compound & space group & case & theory & remark & relative energy taking the P$\bar{3}$m1 atomic ordering with 50% unlike-species pairs as zero [meV/atom] \\
\hline
InScN$_2$ & P$\bar{3}$m1, #164 & P$\bar{3}$m1 chemical order, 25% hetero-pairs & LDA & doubtful: it includes the strain energy of another functional's geometry & -9.472 \\